crystal & system & theory & remark & result \\
\hline
AlGaAs (Al content 68.75%)/GaAs interface, strained to Al$_{0.6875}$Ga$_{0.3125}$As (001) & - & HSE06 with spin–orbit coupling & - & conduction band offset E$_{c}$(second layer) − E$_{c}$(first layer) -0.276 eV; valence band offset E$_{v}$(first layer) − E$_{v}$(second layer) -0.411 eV; calculated E$_{g}$(first layer) 1.968 eV; calculated E$_{g}$(second layer) 1.281 eV \\
Al in place of Si at the interface of NiSi2(111) on Si(111), type A & 1.95×10¹⁴ per cm² & r²SCAN & an idealized interface; this method failed its lab check & substitutional impurity energy in the bulk of the silicon, referenced to the principal interfacial site 1.54 eV; E(Si site, 6th atomic layer of Si) − E(main interface site) 1.52 eV; energy for Si-site substitution in the third atomic layer of Si with respect to the main interfacial site 1.46 eV; energy change on moving the impurity from the main interface site to a substitutional site in the first silicon atomic layer 1.36 eV; relative energy when substituting for Si in the first NiSi$_{2}$ atomic layer (main interface site = 0) 0.52 eV; ΔE vs. main interface site (Si site, 3rd atomic layer of NiSi$_{2}$) 0.00 eV \\
SrHfO$_{3}$/Sr$_{0.5}$Pb$_{0.5}$SnO$_{3}$ interface, strained to NdScO$_{3}$ (001) & - & a dielectric-dependent hybrid with spin–orbit coupling & this method failed a lab check: barrier for electrons & conduction band offset E$_{c}$(second layer) − E$_{c}$(first layer) -2.054 eV \\
a-TiZnO$_{3}$ on a GaN substrate & - & dielectric-dependent PBE0 & a learned potential made the glass & calculated insulator band gap 4.879 eV \\
ZrSi (111) deposited on Se (10-10) & - & r2SCAN+rVV10 with HSE06 band edges & this method failed a lab check: a barrier's change between two metals on one substrate & φ$_{Bn}$ 1.35 eV; φ$_{Bp}$ 0.22 eV \\
crystalline W$_{3}$ZrC$_{4}$ in contact with a-HfO$_{2}$, with 4.5 interfacial O atoms per nm² & - & r²SCAN & a learned potential made the glass; this method failed its lab check & effective work function 4.012 eV \\
TiGe2 on GaN(000-1) & - & r²SCAN & - & areal energy density of the interface 1.50 J/m2 \\
TiAl (101) in contact with Ta$_{2}$Si (101) & - & r2SCAN+rVV10 & - & work of separation (WoS) 3.89 J/m2; W$_{adh}$ (upper limit 2 × metal surface energy) 3.89 J/m2; wetting angle θ 26 deg; interfacial spacing d 1.98 Å \\